| Crystal | Symmetry | Functional | Result |
|---|---|---|---|
| Ag3Sr2Ba | P4/mmm | r2SCAN | number of 5p electrons per barium atom in filled states 6.0; barium 5p band centre (filled states only, Fermi level at zero) -14.37 eV; number of 4d electrons per silver atom in filled states 9.9; silver 4d band centre (filled states only, Fermi level at zero) -4.91 eV |
| MnSrCs2Br6 | P-3m1 | r2SCAN+U+rVV10 | number of 5p electrons per cesium atom in filled states 6.0; DOS-weighted average of E − E_VBM over occupied Cs 5p states -7.20 eV; number of 3d electrons per manganese atom in filled states 5.2; DOS-weighted average of E − E_VBM over occupied Mn 3d states -3.17 eV; number of 4p electrons per bromine atom in filled states 5.7; DOS-weighted average of E − E_VBM over occupied Br 4p states -1.66 eV |